First-principles data

Compound  Symmetry  Case  Functional  Remark  E_vac − EF [eV]
hexagonal Au2 Ga1 Mg3 Y3  No. 189  (101̄0) surface, 6.6 Å film  r2SCAN meta-GGA  -  3.16
orthorhombic Co1 Ge1 Hf1  No. 62  (100) surface, 9.6 Å film  r2SCAN meta-GGA  -  4.80
tetragonal As1 Au1 Zr4  No. 124  (101) surface, 4.2 Å film  HSE12s+SOC  -  3.66
D024 TiNi₃  -  (0001) surface, 10.3 Å film  DFT (PBEsol)  -  5.16
orthorhombic Mo1 Rh2  No. 62  (001) surface, 16.4 Å film  r²SCAN+SOC  -  4.27
tetragonal Fe1 Ni2 Pt1  No. 119  (100) surface, 7.3 Å film  r²SCAN+rVV10  -  4.90
orthorhombic C4 N1 Zr5  No. 71  (010) surface, 4.6 Å film  SG4  -  2.71
rhombohedral N1 O1 Y2  No. 166  (101̄0) surface, 9.8 Å film  HISS  -  3.33
hexagonal C1 Cu1 Nb2  No. 194  (112̄0) surface, 6.2 Å film  HSE06 hybrid DFT  -  3.21
monoclinic Nb2 Pd1 S3 Se3  No. 8  freestanding sheet, 1 layer  r²SCAN+D3(BJ)  doubtful  5.30
tetragonal N1 Ti1 W1  No. 109  (110) surface, 6.0 Å film  HSE06 hybrid DFT  -  3.58
triclinic Au5 Pd4 Sc1  No. 2  (001) surface, 18.2 Å film  HSE06 hybrid DFT  -  4.82
Ag5 Cu1  -  (010)-cut slab, about 8 Å thick ({11-20} on the underlying hexagonal axes), with Zn for the outermost Ag  r2SCAN meta-GGA  -  4.18
rhombohedral Ag1 Au1 La1 Pd1  No. 160  (112̄0) surface, 11.5 Å film  DFT-LDA  -  4.14
monoclinic Al6 Cu1 Ru2  No. 12  (100) surface, 12.5 Å film  r2SCAN meta-GGA  -  3.98
ordered Mg₀.₅Zn₀.₅O  -  (001)-cut slab, about 12 Å thick ({110} on the underlying cubic axes), with Cu for the outermost Zn  DFT-LDA  doubtful  6.24
NiAu3  P4/mmm  (110) surface, 10.2 Å film  HSE06 hybrid DFT  -  5.05
TaCoNi2  I-4m2  (100) surface, 9.1 Å film  DFT (PBEsol)  -  4.56
tetragonal Au1 Mo1 Ti2  No. 123  (110) surface, 11.3 Å film  mBEEF  -  4.32
hexagonal Ba1 Cu2 Si1  No. 194  (101̄0) surface, 7.2 Å film  HSE06 hybrid DFT  -  2.53
orthorhombic Ge1 V5  No. 65  (100) surface, 8.2 Å film  BLYP  -  3.94
tetragonal Au4 Sn1 Y1  No. 123  (110) surface, 10.3 Å film  r2SCAN meta-GGA  -  4.07
HgSn3SbAs  P21/m  (010) surface, 8.2 Å film  DFT (PBEsol)  -  4.29
orthorhombic Ge1 Nb5  No. 65  (010) surface, 6.8 Å film  vdW-DF  -  4.30